Q: What does r2SCAN+rVV10 give for InSbS [C2/m]?
A: The density ρ is 5.05 g/cc, the formation energy with respect to competing phases is 57 meV per atom and the cohesion energy is 3.27 eV per atom.

Task: estimate the r2SCAN+rVV10 result for GaInAg2Te2Se2 [C2, No. 5].
Answer: density ρ 5.85 g/cc, formation energy with respect to competing phases 23 meV per atom and cohesion energy 3.18 eV per atom

Q: What does r2SCAN give for HfSe5 [Cmcm, No. 63]?
A: The density ρ is 5.81 g/cc, the formation energy with respect to competing phases is 24 meV per atom, the cohesion energy is 3.92 eV per atom and the total density of states (TDOS) at EF is 0.00 per eV per atom.

Task: estimate the r2SCAN result for ZnDy [Pm-3m, No. 221].
Answer: density ρ 8.50 g/cc, formation energy with respect to competing phases -23 meV per atom and total density of states (TDOS) at EF 1.06 per eV per atom

Task: estimate the r2SCAN+U result for MnZnAg2O4 [P2/m, No. 10].
Answer: density ρ 6.90 g/cc and formation energy with respect to competing phases -20 meV per atom

Q: What does r2SCAN give for Cu3Au-type Mn3Sb?
A: The density ρ is 7.31 g/cc, the formation energy with respect to competing phases is 57 meV per atom, the cohesion energy is 3.13 eV per atom and the total density of states (TDOS) at EF is 0.75 per eV per atom.

Task: estimate the r2SCAN+rVV10 result for Th2Hg [I4/mcm].
Answer: density ρ 12.56 g/cc, formation energy with respect to competing phases -15 meV per atom, cohesion energy 4.65 eV per atom and total density of states (TDOS) at EF 1.03 per eV per atom

Q: What does r2SCAN+rVV10 give for MoMg3O6 [R3, No. 146]?
A: The density ρ is 4.25 g/cc, the formation energy with respect to competing phases is 30 meV per atom and the cohesion energy is 5.54 eV per atom.

Measurements on Al2CdS4 (Fd-3m) find a density of 3.65 g/cm³ (spinel, phase made at high pressure).
Task: estimate the r2SCAN result for spinel Al2CdS4 [Fd-3m, No. 227].
Answer: density ρ 3.58 g/cc, formation energy with respect to competing phases 23 meV per atom and cohesion energy 4.01 eV per atom

Q: What does r2SCAN give for Ho6SbO12 [R-3]?
A: The density ρ is 8.55 g/cc, the formation energy with respect to competing phases is 21 meV per atom and the total density of states (TDOS) at EF is 0.42 per eV per atom.

Q: What does r2SCAN give for Zn3K2SiAs4 [C222, No. 21]?
A: The density ρ is 4.29 g/cc, the formation energy with respect to competing phases is 30 meV per atom and the cohesion energy is 2.67 eV per atom.

Task: estimate the r2SCAN result for Co5Mn2SiB2 [P4/mbm, No. 127].
Answer: density ρ 7.66 g/cc, formation energy with respect to competing phases 15 meV per atom, cohesion energy 5.04 eV per atom and total density of states (TDOS) at EF 0.41 per eV per atom

Task: estimate the r2SCAN+rVV10 result for Bi4As2S3 [P-3m1, No. 164].
Answer: density ρ 7.37 g/cc, formation energy with respect to competing phases 39 meV per atom, cohesion energy 3.07 eV per atom and total density of states (TDOS) at EF 0.07 per eV per atom

Task: estimate the r2SCAN result for BaPd2Sn [Pmmn].
Answer: density ρ 7.45 g/cc, formation energy with respect to competing phases -41 meV per atom and total density of states (TDOS) at EF 0.63 per eV per atom

Q: What does r2SCAN give for Gd2CI [P63/mmc]?
A: The density ρ is 7.98 g/cc, the formation energy with respect to competing phases is -58 meV per atom, the cohesion energy is 5.13 eV per atom and the total density of states (TDOS) at EF is 0.26 per eV per atom.

Q: What does r2SCAN give for Mo7Nb9 [P4/mmm, No. 123]?
A: The density ρ is 9.30 g/cc, the formation energy with respect to competing phases is 5 meV per atom, the cohesion energy is 6.20 eV per atom and the total density of states (TDOS) at EF is 0.65 per eV per atom.

Q: What does r2SCAN give for GaZnLa [C2/m, No. 12]?
A: The density ρ is 6.74 g/cc, the formation energy with respect to competing phases is 14 meV per atom, the cohesion energy is 3.36 eV per atom and the total density of states (TDOS) at EF is 0.33 per eV per atom.

As measured, AcOF (Fm-3m) has a density of 8.28 g/cm³ (298 K).
Q: What does r2SCAN give for AcOF [F-43m, No. 216]?
A: The density ρ is 8.25 g/cc, the formation energy with respect to competing phases is 39 meV per atom and the cohesion energy is 6.51 eV per atom.

Experimentally, FeGe2 (I4/mcm) has a density of 7.7 g/cm³ (tetragonal).
Task: estimate the r2SCAN result for CuAl2-type FeGe2.
Answer: density ρ 7.77 g/cc, formation energy with respect to competing phases 130 meV per atom, cohesion energy 4.05 eV per atom and total density of states (TDOS) at EF 0.15 per eV per atom

Q: What does r2SCAN+U give for MoGdSr2O6 [P21/c, No. 14]?
A: The density ρ is 6.14 g/cc and the formation energy with respect to competing phases is 10 meV per atom.

Q: What does r2SCAN give for Mg5ZnN4 [Pmmn]?
A: The density ρ is 3.32 g/cc, the formation energy with respect to competing phases is 98 meV per atom and the cohesion energy is 3.62 eV per atom.

Q: What does r2SCAN give for Al3PdCa [I4mm, No. 107]?
A: The density ρ is 3.85 g/cc, the formation energy with respect to competing phases is 64 meV per atom, the cohesion energy is 3.98 eV per atom and the total density of states (TDOS) at EF is 0.39 per eV per atom.

Task: estimate the r2SCAN+rVV10 result for CuYTe2 [P3m1, No. 156].
Answer: density ρ 6.10 g/cc, formation energy with respect to competing phases 29 meV per atom and cohesion energy 4.42 eV per atom

Q: What does PBEsol give for HfSc2N2 [R-3m, No. 166]?
A: The density ρ is 7.10 g/cc, the formation energy with respect to competing phases is 43 meV per atom and the total density of states (TDOS) at EF is 0.37 per eV per atom.

Task: estimate the r2SCAN result for NaSc2S3 [P-3m1].
Answer: density ρ 3.01 g/cc, formation energy with respect to competing phases 2 meV per atom, cohesion energy 5.05 eV per atom and total density of states (TDOS) at EF 0.27 per eV per atom

Q: What does r2SCAN give for SnSc2P [P63/mmc, No. 194]?
A: The density ρ is 4.58 g/cc, the formation energy with respect to competing phases is 12 meV per atom, the cohesion energy is 4.86 eV per atom and the total density of states (TDOS) at EF is 0.33 per eV per atom.

Experimentally, Mg2C (Fm-3m) has a density of 2.503 g/cm³ (cubic).
Task: estimate the r2SCAN result for antifluorite Mg2C.
Answer: density ρ 2.53 g/cc, formation energy with respect to competing phases 161 meV per atom and cohesion energy 3.52 eV per atom

Task: estimate the r2SCAN+U result for Cu2Zn3P4O16 [P1, No. 1].
Answer: density ρ 4.08 g/cc and formation energy with respect to competing phases 105 meV per atom

Experiment gives Nb2SrO6 (monoclinic, P21/c) a density of 5.11 g/cm³ (298 K).
Q: What does r2SCAN give for Nb2SrO6 [C2221, No. 20]?
A: The density ρ is 5.19 g/cc, the formation energy with respect to competing phases is 49 meV per atom and the cohesion energy is 6.60 eV per atom.

Task: estimate the r2SCAN result for half-Heusler IrZrAs [F-43m, No. 216].
Answer: density ρ 10.37 g/cc, formation energy with respect to competing phases -44 meV per atom and cohesion energy 6.29 eV per atom

When Ti2P (phase not stated) is measured, the density is 4.67 g/cm³ (X-ray).
Task: estimate the r2SCAN result for Ti2P [Pnma, No. 62].
Answer: density ρ 4.77 g/cc, formation energy with respect to competing phases -20 meV per atom, cohesion energy 5.42 eV per atom and total density of states (TDOS) at EF 0.80 per eV per atom

Task: estimate the r2SCAN+rVV10 result for Cd3Zn2TeSe4 [C2].
Answer: density ρ 5.62 g/cc, formation energy with respect to competing phases 17 meV per atom and cohesion energy 2.77 eV per atom